{"formula": "pristine (10-10) surface of wurtzite ZnO", "case": "ordered monolayer of the carboxylic acid C12H24O3 (R-COOH → RCOO* + H*, R = 11-hydroxyundecyl, H* on a surface anion), 4.47 molecules per nm², 3 per cell", "xc": "rev-vdW-DF2", "remark": "this kind of calculation missed its lab check; such tilts were far too large", "mean θ_tilt (tail axis to surface normal) [deg]": 38}
{"formula": "clean (110) facet of NiAl", "case": "ordered monolayer of the thiol C12H23F3S (R-SH → RS* + ½ H2, R = 12,12,12-trifluorododecyl), 3.46 molecules per nm², 2 per cell", "xc": "rev-vdW-DF2", "remark": "this kind of calculation missed its lab check; such tilts were far too large", "mean θ_tilt (tail axis to surface normal) [deg]": 51.5}
{"formula": "clean (110) facet of RuO2", "case": "ordered monolayer of the thiol C6H6S (R-SH → RS* + H*, R = phenyl, H* on a surface anion), 5.1 molecules per nm², 2 per cell", "xc": "rev-vdW-DF2", "remark": "this kind of calculation missed its lab check; r2SCAN+rVV10's magnetism here may be an artefact; such tilts were far too large; without spin, though the layer may be magnetic", "mean θ_tilt (tail axis to surface normal) [deg]": 31}
{"formula": "pristine Pt(111)", "case": "ordered monolayer of the carboxylic acid C13H23F3O2 (R-COOH → RCOO* + ½ H2, R = 12,12,12-trifluorododecyl), 4.28 molecules per nm², 2 per cell", "xc": "rev-vdW-DF2", "remark": "this kind of calculation missed its lab check; such tilts were far too large", "mean θ_tilt (tail axis to surface normal) [deg]": 40.5}
{"formula": "bare Ru(0001)", "case": "ordered monolayer of the phosphonic acid C7H9O3P (R-PO(OH)2 → RPO3H* + ½ H2, R = benzyl), 3.97 molecules per nm², 2 per cell", "xc": "rev-vdW-DF2", "remark": "this kind of calculation missed its lab check; such tilts were far too large", "mean θ_tilt (tail axis to surface normal) [deg]": 62.5}
{"formula": "pristine Rh(111)", "case": "ordered monolayer of the phosphonic acid C18H39O3P (R-PO(OH)2 → RPO3H* + ½ H2, R = octadecyl), 4.6 molecules per nm², 2 per cell", "xc": "rev-vdW-DF2", "remark": "this kind of calculation missed its lab check; such tilts were far too large", "mean θ_tilt (tail axis to surface normal) [deg]": 35.5}